Computed values

compound	space group	case	functional	remark	result
S3 Se1 V1 Zr1	Pm	-	r2SCAN+rVV10	-	density of states within about 0.2 eV of the Fermi level 0.328 states/eV per atom; spin polarisation near the Fermi level 79.57 %; largest spin moment on one atom 1.318 μB
Ag1 Au2 Cu2 Pd3	R3m	-	HSE06	-	density of states within about 0.2 eV of the Fermi level 0.247 states/eV per atom
Nb1 S6 Sn1 V1	Cm	-	vdW-DF-cx	-	density of states within about 0.2 eV of the Fermi level 0.462 states/eV per atom; spin polarisation near the Fermi level 39.51 %; largest spin moment on one atom 1.318 μB
Co7 Fe1	Fm-3m	-	PBEsol+SOC	-	density of states within about 0.2 eV of the Fermi level 1.043 states/eV per atom; largest spin moment on one atom 2.537 μB; largest orbital moment on one atom, in size 0.077 μB
In1 Ni2 Pd1 Sb1	P3m1	-	LDA (VWN)	-	density of states within about 0.2 eV of the Fermi level 0.553 states/eV per atom
Se1 Sn1	P6_3/mmc	-	TM	-	density of states within about 0.2 eV of the Fermi level 0.222 states/eV per atom; mean Fermi velocity 7.172 10⁵ m/s; energy relative to the I4/mmm structure 19.47 meV/atom
Ca6 Cd2 N1	Fm-3m	+1% biaxial strain in the (111) plane	HSE06	-	density of states within about 0.2 eV of the Fermi level 0.575 states/eV per atom; energy relative to the unstrained cell 1.267 meV/atom; mean in-plane stress, positive in tension 0.680 GPa
SrMg2Ag4	I4/mmm	-	vdW-DF3-opt2	doubtful	density of states within about 0.2 eV of the Fermi level 0.337 states/eV per atom
Ni2 Y1 Zn1	Pmma	+2.4% shear strain between [100] and [001]	OFR2	-	density of states within about 0.2 eV of the Fermi level 0.703 states/eV per atom
Cu1 Ni1	P3m1	at 2 GPa	PBEsol	-	density of states within about 0.2 eV of the Fermi level 1.138 states/eV per atom; mean Fermi velocity 2.514 10⁵ m/s; spin polarisation near the Fermi level -60.68 %; largest spin moment on one atom 0.418 μB
Sc3CuPt	P2/m	-	optB88-vdW	-	density of states within about 0.2 eV of the Fermi level 0.961 states/eV per atom
Ge1 Hf2	I4/mcm	+0.8% biaxial strain in the (110) plane	WC	doubtful	density of states within about 0.2 eV of the Fermi level 0.419 states/eV per atom
Na3 O4 W1	I-42m	-	LDA+U	-	density of states within about 0.2 eV of the Fermi level 0.415 states/eV per atom
Mo1 Nb2 Se6	C2/m	-	HSE06+D3(BJ)	doubtful	density of states within about 0.2 eV of the Fermi level 0.180 states/eV per atom
Co2 Nb1 Si1	Fm-3m	-	SCAN	-	density of states within about 0.2 eV of the Fermi level 0.314 states/eV per atom; mean Fermi velocity 4.700 10⁵ m/s; spin polarisation near the Fermi level 77.90 %; largest spin moment on one atom 1.408 μB
Y2CoMnCSi2	Cm	-2% uniaxial strain along [001]	AM05	-	density of states within about 0.2 eV of the Fermi level 0.423 states/eV per atom